Simulation summary

gaseous Ta(OEt)4⁻, singlet, anion of: tetraethoxotantalum; ωB97X-D3(BJ); shortest Ta-O distance (center to ligand): 1.945 Å; longest Ta-O distance (center to ligand): 1.968 Å; smallest O-Ta-O angle: 88 degrees; largest O-Ta-O angle: 172 degrees